Computed values

Within r2SCAN, Mo3Rh3Pd2 [Immm] is found to have a mean atomic volume of 15 Å3/atom. Within r2SCAN, tetragonal In4MgSc3 [I4/mmm, no. 139] is found to have an unsigned quadrupole coupling constant (QCC) of In of 233 MHz and a highest zero-field quadrupole resonance frequency of the In nuclei of 37.4 MHz. In2Ga3 [R-3m] was studied in r2SCAN, where its wavelength of the reflectance dip equals 570 nm and its R_min at the reflectivity dip equals 82 %. triclinic C7H6ClNO2 [P-1, no. 2] was studied in r2SCAN+rVV10, where its calculated Eg^dir equals 3.79 eV.